A surface Si atom (bonded to H and 2 Si, and to C of the adsorbate; 1.6 Å below the adsorbate-free surface's top heavy atom) beside reacted acetylacetone (enol) (inserted into a surface Si-Si bond) on Si(100)-(2×1), with one NH2 and one H on each dimer, and every NH2 on the same side of the row (coverage 0.85 per nm²) was studied in HSE06 ΔSCF on r2SCAN+rVV10 geometries (remark: other products may be lower), where its Si 2p3/2 core-electron binding energy (CEBE) from the adsorbate-free substrate's vacuum level on a scale anchored to one measured line equals 103.90 eV and its Si 2p3/2 binding energy shift relative to the substrate peak equals 0.54 eV.
Within HSE06 ΔSCF on r2SCAN+rVV10 geometries, a Si atom (in ClHSi; bonded to H and Cl, and to 2 O of the surface) of the adsorbed product of the step O-H* + O-SiHCl2* → (O)2SiHCl* + HCl (earlier: SiHCl3 binds at O-H and loses Cl as HCl) on amorphous SiO2 with 4.1 OH per nm² (coverage 0.69 per nm²) (remark: its lab check passed, but had no case like this; one small patch, and a learned potential made the glass; the surface is metastable, as it has a lower form; the product may have lower forms) is found to have a Si 2p3/2 core-electron binding energy (CEBE) from the adsorbate-free substrate's vacuum level on a scale anchored to one measured line of 108.79 eV and a Si 2p3/2 binding energy shift relative to the substrate peak of -0.12 eV.